Q: What does TPSS give for Ca2Al2SiGeO8F2 [C2] (remark: doubtful: it includes the strain energy of another functional's geometry)?
A: The formation energy per atom is -3.0 eV atom⁻¹.

Task: estimate the G0W0+BSE result for chlorine (Cl) [Cmce].
Answer: EB of the lowest-lying direct exciton 3.428 eV, energy of the lowest optically active exciton 5.892 eV and refractive index at 589 nm including excitonic effects 1.613